First-principles data

Compound  Symmetry  Method  Result
Mo2CoIr5  Amm2  r2SCAN + SOC  magnetocrystalline anisotropy energy per unit volume 0.32 MJ/m³; magneto-crystalline anisotropy energy E_MCA 0.22 meV per magnetic atom
CoMn3N4  I-42m, no. 121  r2SCAN + SOC  magnetocrystalline anisotropy energy per unit volume -0.19 MJ/m³; magneto-crystalline anisotropy energy E_MCA -0.026 meV per magnetic atom
ZrCo6Si4  P-6m2, no. 187  r2SCAN + SOC  magnetocrystalline anisotropy energy per unit volume 0.11 MJ/m³; magneto-crystalline anisotropy energy E_MCA 0.030 meV per magnetic atom
Mn2FeSi  I4/mmm  r2SCAN + SOC  magnetocrystalline anisotropy energy per unit volume -0.69 MJ/m³; magneto-crystalline anisotropy energy E_MCA -0.070 meV per magnetic atom
NbMn2Pt9  P4/mmm, no. 123  r2SCAN + SOC  magnetocrystalline anisotropy energy per unit volume -1.95 MJ/m³; magneto-crystalline anisotropy energy E_MCA -1.1 meV per magnetic atom
Ti4Co3Zn  Pmmm, no. 47  r2SCAN + SOC  magnetocrystalline anisotropy energy per unit volume 0.013 MJ/m³; magneto-crystalline anisotropy energy E_MCA 0.0030 meV per magnetic atom; anisotropy field 0.12 T; hardness parameter κ 0.45; theoretical maximum energy product 15 kJ/m³
TaCoRu2  P4/mmm, no. 123  r2SCAN + SOC  magnetocrystalline anisotropy energy per unit volume -1.32 MJ/m³; magneto-crystalline anisotropy energy E_MCA -0.46 meV per magnetic atom
Mn2InCr3Se8  R-3m  r2SCAN + SOC  magnetocrystalline anisotropy energy per unit volume 0.0024 MJ/m³; magneto-crystalline anisotropy energy E_MCA 0.0009 meV per magnetic atom
LaCo2Zn  R3m, no. 160  r2SCAN + SOC  magnetocrystalline anisotropy energy per unit volume -0.37 MJ/m³; magneto-crystalline anisotropy energy E_MCA -0.087 meV per magnetic atom
WFe5Pt6  Cmmm, no. 65  r2SCAN + SOC  magnetocrystalline anisotropy energy per unit volume 0.13 MJ/m³; magneto-crystalline anisotropy energy E_MCA 0.028 meV per magnetic atom
K2NaCrH6  Fm-3m, no. 225  r2SCAN + SOC  magnetocrystalline anisotropy energy per unit volume -0.012 MJ/m³; magneto-crystalline anisotropy energy E_MCA -0.010 meV per magnetic atom
CsScVI6  P312, no. 149  r2SCAN + SOC  magnetocrystalline anisotropy energy per unit volume 0.017 MJ/m³; magneto-crystalline anisotropy energy E_MCA 0.042 meV per magnetic atom
Rb2PbMnCl6  Fm-3m, no. 225  r2SCAN + SOC  magnetocrystalline anisotropy energy per unit volume -0.012 MJ/m³; magneto-crystalline anisotropy energy E_MCA -0.022 meV per magnetic atom
Ni4RhPt5  P4/mmm  r2SCAN + SOC  magnetocrystalline anisotropy energy per unit volume 3.28 MJ/m³; magneto-crystalline anisotropy energy E_MCA 0.55 meV per magnetic atom; anisotropy field 14 T; hardness parameter κ 3.52; theoretical maximum energy product 66 kJ/m³
Zr2MnZn  P4/mmm, no. 123  r2SCAN + SOC  magnetocrystalline anisotropy energy per unit volume -0.28 MJ/m³; magneto-crystalline anisotropy energy E_MCA -0.13 meV per magnetic atom
V2MnFe  P4/mmm  r2SCAN + SOC  magnetocrystalline anisotropy energy per unit volume -0.0077 MJ/m³; magneto-crystalline anisotropy energy E_MCA -0.0006 meV per magnetic atom